First-principles data

1. tetragonal zirconium oxide sulfide, uniaxial ε_[110] = -3%, ε$_{⊥}$ = 0: DFT-PBE (remark: without LO-TO splitting) highest Γ-point phonon frequency 600 1/cm
2. AlIn2GaAs2Bi2 in Pmm2: PET-MAD-S 1.6 (machine-learned potential) (remark: without LO-TO splitting) highest Γ-point phonon frequency 307 1/cm
3. C2 Hf1 Ti1 in Pmmn: PET-OMAD-S (machine-learned potential) (remark: without LO-TO splitting) highest Γ-point phonon frequency 684 1/cm
4. Al1 Ir1 Ru1 Ti1 in P4mm, biaxially strained by +1.2% in the (110) plane: DFT-r2SCAN (remark: without LO-TO splitting) highest Γ-point phonon frequency 400 1/cm
5. γ-gallium monoselenide in R3m: PBE+D3(BJ) (remark: without LO-TO splitting) highest Γ-point phonon frequency 309 1/cm; vs expt.: highest zone-centre phonon 307.4 cm⁻¹ (γ, single crystal, 298 K, A1 mode, Raman scattering)
6. Al1 Ga1 P2 in P3m1, pressurized to 2 GPa: GFN1-xTB (tight binding) (remark: without LO-TO splitting) highest Γ-point phonon frequency 412 1/cm
7. Hf3 N5 Zr2 in I4/mmm: DFT-PBEsol (remark: without LO-TO splitting) highest Γ-point phonon frequency 539 1/cm
8. Sr2HfSnO6 in Fm-3m: DFT-PBE (remark: without LO-TO splitting) highest Γ-point phonon frequency 807 1/cm